crystal	symmetry	case	functional	remark	result
amorphous Si<sub>3</sub>N<sub>4</sub> with one added Cr atom	-	charge +2, mean over cells' lowest sites	r2SCAN	a learned potential made the glass; the guest binds to a flaw of the glass in some cells	electrons lost by Cr according to Bader charge analysis 1.33 e; total magnetic moment 4 Bohr magnetons
rhodium aluminide	Pm-3m	Cr diffusion by exchange with a vacancy, on Al's site, paired with a vacancy of Al	r2SCAN	-	QTAIM (Bader) net atomic charge of Cr at the saddle point 0.89 e; magnetic moment of Cr at the transition state 3.30 Bohr magnetons; relaxation volume ΔV<sub>rel</sub> at the transition state 2.9 Å^3; closest Cr-Rh contact in the saddle-point configuration 2.37 Å